Computed values

- PtNi3, (111) film, about 8 Å thick, with Fe for the outermost Pt: r²SCAN workfunction 5.10 eV
- Cu2O (space group Pn-3m): PBE+D3 (remark: doubtful: it includes the strain energy of another functional's geometry) formation energy per atom -0.31 eV per atom; vs experiment: formation enthalpy = -168.6 kJ/mol (cubic)
- NiAgIn$_{3}$ (space group P3m1), (11$\bar{2}$0) surface plane, 7.0 Å slab: r²SCAN+rVV10 (remark: doubtful: it includes the strain energy of another functional's geometry) specific surface energy 0.95 J/m²
- Bi$_{2}$Sb$_{2}$Se$_{3}$Te$_{3}$ (space group Pm), free-standing 2D crystal, 2-layer stack: PBE+D3(BJ) calculated energy band gap 0.48 eV
- InAlN$_{2}$ (space group I$\bar{4}$2d), (110) surface plane, 5.0 Å slab: GGA-PBEsol electron affinity 4.36 eV
- B$_{2}$NP (space group R3m): GGA-PBEsol Hill-averaged shear modulus G$_{H}$ 186.9 GPa, Young's modulus (Voigt–Reuss–Hill average) 437.8 GPa, elastic tensor component C$_{11}$ 441.6 GPa, elastic tensor component C$_{12}$ 96.22 GPa, elastic tensor component C$_{13}$ 80.35 GPa, elastic tensor component C$_{33}$ 616.3 GPa
- Ti$_{2}$TaNbV$_{2}$N$_{6}$ (space group C2): GGA-PBEsol N(E) within ~0.4 eV of E$_{F}$ 0.557 states/eV per atom, formation energy referenced to the Imm2 phases of TiNbVN$_{3}$ and TiTaVN$_{3}$ -1.750 meV atom⁻¹
- Al$_{4}$P$_{3}$As (space group Amm2): MACE-MPA-0 (machine-learned potential) mean atomic volume 21.3 A^3/atom
- Ge$_{3}$Si$_{3}$N$_{8}$ (space group P$\bar{6}$), substitutional In on the Ge site, site fraction 1/6: HSE (remark: doubtful: the moment doesn't fit the electron count, so bands are partly filled on this k-mesh) calculated maximum gap around the Fermi energy 3.287 eV, calculated energy gap between occupied and unoccupied states 0.000 eV, total spin moment per cell 0.747 μB, maximum local spin moment 0.270 μB
- TiMoN2 (space group Pmm2), neutral Ti vacancy, 32-atom cell, from the pure elements: PET-OMAD-S (machine-learned potential) ΔE$_{f}$ 4.23 eV
- GaSc$_{2}$SbSeTe$_{5}$ (space group Pm): SevenNet-0 (machine-learned potential) mean atomic volume 32.0 A^3/atom
- Ga3Al2N5 (space group I-4m2), Pb substituting for Ga (site 2 of 2), 1 in 15: PW91 (remark: doubtful: the moment doesn't fit the electron count, so bands are partly filled on this k-mesh) total spin moment per cell 0.799 μB, maximum local spin moment 0.099 μB